crystal, symmetry, system, theory, result
NiSc4Sb4, Immm, -, r²SCAN, theoretical density 5.72 g/cc; E_hull (compound itself excluded from the hull) 48 meV atom⁻¹; cohesive energy of the solid 4.47 eV/atom; density of states at the Fermi level 0.14 per eV per atom
U2TaWN6, P-1, -, r²SCAN, cell volume per atom 11.9 Å3/atom
PdNiK2F6, Fm-3m, -, r2SCAN+U, ΔEf -2.40 eV/atom
MoSrBa2O6, R-3, -, HSE, ΔEf -2.65 eV/atom
YFe2Ge2, I4/mmm, -, GGA-PBE, largest atomic magnetic moment 1.46 μ_B; Js 0.00 T; abs((N_↑ − N_↓)/(N_↑ + N_↓)) at EF 0.0 %; energy change from FM to the most stable non-FM ordering -34 meV per magnetic atom
ReTaGe, Ima2, compare: mixture, DFT-LDA, V_LDA 15.11 Å3/atom; LDA formation energy -0.226 eV/atom
PaPtZn, P63/mmc, -, r²SCAN, ΔEf -0.79 eV/atom
BiBaRb, P-62m, -, r2SCAN+rVV10, ΔEf -0.84 eV/atom